Computed values

We ran PET-MAD-S 1.6 (machine-learned potential) on anti-Ruddlesden–Popper Ca4As2O in I4/mmm (-1.5% biaxial strain in the (100) plane) and found that its energy relative to the unstrained cell is 4.832 meV/atom and its mean in-plane stress, positive in tension is -2.367 GPa.
We ran PET-OMat-S+D3(BJ) (machine-learned potential) on monoclinic C₆Cl₂N₂S₄ in P2₁/c, No. 14 (-1.2% biaxial strain in the (001) plane) and found that its energy relative to the unstrained cell is 0.292 meV/atom and its mean in-plane stress, positive in tension is -0.271 GPa.